## LaBiO<sub>3</sub> [Pnma]
DFT (r2SCAN) results
hole effective mass (harmonic mean over directions): 1.220 m_e